DFT results

HfTiRe(031) slab (Imma, orthorhombic) by r2SCAN => surface energy σ 2.72 J/m²
Cu₅As₂(112) slab (Ibam, orthorhombic) by r2SCAN => surface energy σ 0.60 J/m²
Hf₂Ni₃Al₅(021) slab (Cmc2₁, orthorhombic), without spin polarization by r2SCAN => surface energy σ 2.03 J/m²
Sr₄CoO₆(011̄1) slab (R3̄c, rhombohedral), without spin polarization by r2SCAN+rVV10 => surface energy σ 1.43 J/m²
Hf₂Ni₇(111) slab (C2/m, monoclinic), without spin polarization by r2SCAN => surface energy σ 2.63 J/m²
LuRuO₄(101̄) slab (P2₁/c, monoclinic) by r2SCAN => surface energy σ 1.24 J/m²
Ca₃Au₄(112̄0) slab (R3̄, rhombohedral) by r2SCAN => surface energy σ 0.80 J/m²
AgZn₃InS₅(011) slab (C222₁, orthorhombic) by r2SCAN+rVV10 => surface energy σ 0.60 J/m²
ScCu6Si2 (P4/mmm), (112) surface by r2SCAN => surface energy σ 1.46 J/m²
Zr₅Ti₇O₂₄(010) slab (Pc, monoclinic) by r2SCAN => surface energy σ 1.55 J/m²
chalcopyrite BeGeP₂(211) slab by r2SCAN => surface energy σ 1.22 J/m²
CsKSnBi(100) slab (Pbcm, orthorhombic) by r2SCAN+rVV10 => surface energy σ 0.35 J/m²